Simulation summary

When LaY₃Ga₄ [P4/mmm, No. 123] is calculated with r2SCAN meta-GGA, the intensity reflection coefficient at 450 nm is 65 %, the intensity reflection coefficient at 550 nm is 63 %, the intensity reflection coefficient at 633 nm is 62 % and the intensity reflection coefficient at 650 nm is 62 %.